{"compound": "the gas-phase dissociation AlH3(NMe3) → AlH3 + NMe3", "method": "ωB97M-V//ωB97X-D3(BJ)", "remark": "not checked against measurements", "bond dissociation energy at 0 K [eV]": 1.36}